tetragonal FeRh2Al (No. 123), UUD spin structure
functional: DFT (LDA)
DOS within ~0.4 eV of EF: 0.887 states/eV per atom
near-EF spin polarization: -18.32 %
highest spin magnetic moment among all atomic sites: 3.132 Bohr magnetons
total energy with respect to the ferromagnetically initialised state: 90.10 meV per Fe atom

In4BiS3 (I4/mmm), at 6 GPa
functional: hybrid DFT (HSE06)
V/N: 22.6 Å3/atom